Computed values

According to PBEsol, Hg2Mg3O5 (I4/mmm, tetragonal) (remark: doubtful: the cell is unstable against strain in DFT) has a single-crystal elastic constant C11 of 236.9 GPa, a single-crystal elastic constant C12 of 103.9 GPa, a single-crystal elastic constant C13 of 67.66 GPa, a single-crystal elastic constant C33 of 121.5 GPa and a single-crystal elastic constant C44 of -32.82 GPa.
According to optB86b-vdW, Ta3Nb5Au2 (Amm2) (at 2 GPa) has a theoretical electronic band gap of 0.00 eV.